DFT-PBEsol predicts that a Ca_Cu center in L10 AuCu (P4/mmm) (substitution level 1/16) has a substitution energy of -0.6 eV. PET-OMAD-S (machine-learned potential) predicts that an Al_Ga center (site 2 of 4) in Ga7NAs6 (I-4m2) (substitution level 1/14) has a substitution energy of -0.2 eV. DFT-r2SCAN gives an In_Mg center in Mg2MnO3 (C2/m) (substitution level 1/8) (remark: doubtful) a substitution energy of 5.3 eV. DFT-PBEsol predicts that a Co_Ir center (next to 12 Ir) in MoIr7 (Fm-3m) (substitution level 1/28) has a substitution energy of 0.1 eV. PET-OMat-S+D3(BJ) (machine-learned potential) gives a Sb_Sn center in HfSnS4 (C2/m) (substitution level 1/6) a substitution energy of 0.7 eV. DFT-HSE06 predicts that a Sn_In center in Au3Ag7In2 (P2/m) (substitution level 1/4) has a substitution energy of 0.2 eV. DFT-r2SCAN gives a Se_S center in In2S3 (R-3c) (substitution level 1/24) a substitution energy of 0.3 eV. PET-MAD-S 1.6 (machine-learned potential) gives an Au_Ag center in PtAg3 (Pm-3m) (substitution level 1/24) a substitution energy of 0.0 eV. MACE-MPA-0 (machine-learned potential) gives Sb substituting for Bi in KLi6BiO6 (R-3m) (1 in 4) a substitution energy of -2.2 eV. DFT-PBEsol predicts that a Ba_La center (site 4 of 4) in La4Au3Ag (Pm) (substitution level 1/16) has a substitution energy of 0.5 eV. DFT (LDA) gives C substituting for N (site 3 of 3) in Sc3Al2N5 (R-3m) (1 in 20) (remark: doubtful: it includes the strain energy of another functional's geometry) a substitution energy of 4.8 eV. DFT-HSE06 gives a Bi_Y center in fergusonite YTaO4 (C2/c) (substitution level 1/8) a substitution energy of 7.2 eV. DFT-PBEsol predicts that a Si_Sb center in InSb (P3m1) (substitution level 1/18) (remark: doubtful) has a substitution energy of 0.9 eV. r2SCAN+SOC predicts that a La_Nb center in D022 NbAl3 (substitution level 1/9) has a substitution energy of 3.0 eV. DFT-HSE06 gives a N_O center (site 4 of 5) in BaSrTa2O7 (Immm) (substitution level 1/28) (remark: doubtful: it includes the strain energy of another functional's geometry) a substitution energy of 5.2 eV. PET-MAD-S 1.6+D3(BJ) (machine-learned potential) gives an I_Br center (site 2 of 2) in Te2Br (Pnma) (substitution level 1/16) a substitution energy of 0.2 eV. DFT-PBEsol gives a Na_V center in CsCl-type VRu (substitution level 1/16) a substitution energy of 1.7 eV. DFT-PBEsol predicts that P substituting for N in CrWCN (P3m1) (1 in 9) has a substitution energy of 1.8 eV. DFT-r2SCAN gives a Ga_Sn center (site 3 of 3) in ScFe6Sn6 (P6/mmm) (substitution level 1/18) a substitution energy of -0.1 eV. PET-OMAD-S (machine-learned potential) gives a Na_K center in KH (Fm-3m) (substitution level 1/16) a substitution energy of 0.2 eV. MS-B86bl predicts that a Ni_Ir center in Hf2TaIr (P4/mmm) (substitution level 1/8) (remark: doubtful: it includes the strain energy of another functional's geometry) has a substitution energy of 0.9 eV. r2SCAN+rVV10 gives a Nb_Sc center in YScPt2 (Fm-3m) (substitution level 1/8) a substitution energy of 2.3 eV. DFT-r2SCAN gives Zn substituting for Nb in Nb3Au (Pm-3n) (1 in 24) a substitution energy of 0.2 eV. AM05 predicts that Sb substituting for Cr in Cr (Im-3m) (1 in 32) has a substitution energy of 1.1 eV.